We ran LDA on r2SCAN+rVV10 geometries on a vacuum-separated HfO2 (110) slab containing 12 cation planes and constructed from the cubic structure (space group Fm-3m) (adsorbates: none, symmetry: constrained) (remark: not checked against measurements; keeps its phase only while its symmetry is held) and found that its surface energy (mean of both faces) is 1.7 J/m², its energy relative to the bulk monoclinic (P21/c) phase is 492.3 meV per cation and its magnitude of the difference between its faces' vacuum levels is 0.00 eV.

When a free-standing ZrO2 slab (parent phase: polar orthorhombic Pca21, orientation: (110), cation layers: 8) (polar along c, each face carrying 2 H2O per 37 Å² surface cell) is calculated with PBEsol on r2SCAN+rVV10 geometries (remark: the same calculation in r2SCAN+rVV10 missed its lab check), the surface energy (mean of both faces, relative to the crystal and free H2O at 0 K) is 0.1 J/m² and the energy change from the bare film (per H2O taken up, negative if favorable) is -1.689 eV.

We ran PBEsol on r2SCAN+rVV10 geometries on a substrate-free Hf0.5Zr0.5O2 film 8 cation layers thick, cut parallel to the (-101) plane of the monoclinic P21/c crystal (ordering: alternating Hf/Zr planes, added O (as peroxide): 3 per face per cell, cell area: 35 Å²) (remark: not checked against measurements) and found that its surface energy (mean of both faces, relative to the crystal and free O2 at 0 K) is 1.9 J/m², its energy relative to the bulk monoclinic (P21/c) phase and free O2 at 0 K is 520.7 meV per cation, its energy change from the bare film (per O added as a peroxide, taking up O2, negative if favorable) is 0.366 eV and its magnitude of the difference between its faces' vacuum levels is 0.00 eV.